Simulation summary

| compound | symmetry | case | theory | remark | result |
|---|---|---|---|---|---|
| LuPd2Ga2 | I4/mmm | on the lattice of LuPd2Si2 | r²SCAN | - | resistivity ρ at 300 K 22.6 μΩ cm |
| TaW5 | Cmmm | at 6 GPa | EAM (force field) | - | V/N 15.8 A^3/atom |
| AgAuCuTaTe$_4$ | P222 | - | GGA-PBEsol | without LO-TO splitting | highest phonon wavenumber at q = 0 (without LO–TO splitting) 208 cm^-1 |
| Sr$_3$Sc$_2$O$_7$ | I4/mmm | - | r²SCAN+rVV10 | - | V/N 14.3 A^3/atom |
| Cs2KRbS2 | P-4m2 | - | HSE | doubtful | hole conductivity effective mass (directional harmonic mean) 2.273 mₑ |
| Li12BiSb3 | Pm-3m | - | r²SCAN | - | V/N 17.8 A^3/atom |
| TiPtZn | P-3m1 | - | r²SCAN | - | V/N 15.2 A^3/atom |
| TiVC | I-42d | - | DFT-LDA | - | calculated bandgap 0.00 eV |
| HfPdNiGa | F-43m | - | GGA-PBEsol | - | electronic DOS in a window of about ±0.2 eV centered on the Fermi energy 0.635 states/eV per atom; average Fermi velocity 3.979 10⁵ m/s |
| K$_2$Tl$_2$Se$_3$S | Fmm2 | - | GGA-PBEsol | - | V/N 27.7 A^3/atom |
| ZnCdSe$_2$ | P3m1 | superlattice with 1/1 periodicity | r²SCAN | - | Γ-point frequency of the computational cell's topmost phonon branch 208.2 cm^-1 |
| Hg$_2$Zn$_3$Se$_4$Te | R3m | at a pressure of 8 GPa | r²SCAN | - | a 4.035 angstrom; unit-cell parameter c 50.41 angstrom; mass per unit volume 7.294 g cm⁻³; ⟨d$_{NN}$⟩ 2.444 angstrom; shortest Hg–neighbor distance in the first coordination shell 2.535 angstrom; maximum first-shell bond length around mercury 2.571 angstrom |